NiV2Te4 [C2/m] / r2SCAN / resistivity times mean free path along worst axis: 112 ×10⁻¹⁶ Ω m²
orthorhombic Y₂HfIr₂In₃ [Amm2, orthorhombic] / r2SCAN / resistivity times mean free path along worst axis: 30.1 ×10⁻¹⁶ Ω m²